Calculated properties

| crystal | symmetry | functional | result |
|---|---|---|---|
| NaCuO2 | C2/m | r²SCAN | minimum directional electron effective mass 0.52 m0; effective electron mass mn* in the direction of largest mass 5.83 m0; electron density-of-states effective mass 2.03 m0; vertical energy gap from the conduction band edge to the next band up 5.00 eV; minimum energy separation to the next conduction band for states near the CBM 5.00 eV; effective hole mass mh* along the direction of smallest mass 1.79 m0 |
| Cs6OSe2 | Fm-3m | r²SCAN+rVV10 | E_f -1.30 eV/atom |